r²SCAN predicts that a Zn atom (bonded to 5 O; 3.47 Å from the defect) at interstitial H (charge -1; as H on metal; nearest metals Zn at 1.8 Å, In at 1.9 Å, Zn at 2.5 Å, Ga at 2.8 Å and In at 3.1 Å) in low-density amorphous InGaZnO<sub>4</sub> (5.53 g/cm³) (remark: not checked against measurements; a learned potential made the glass; usually not the lowest form at this charge; without the cell's charged background, about 0.2 eV higher per unit of positive charge; with the core hole its sign may differ) has an initial-state Zn 1s core-level binding energy shift relative to the Zn average in the defect-free film of -0.12 eV and an initial-state ΔBE(Zn 1s) vs. the same atom without the defect of -0.07 eV.